HSE06 hybrid DFT run on Nb₃Ir (No. 223), under biaxial strain of -0.5% in the (001) plane finished: frequency of the lowest Γ-point optical mode (negative values denote imaginary frequencies) = 122.6 cm-1